1. Ni2Ru4Lu5Y (No. 139), at 1.5 GPa: r2SCAN volume 18.0 Å³/atom
2. HgBe2SSe2 (No. 36): MACE-MPA-0 (machine-learned potential) volume 19.9 Å³/atom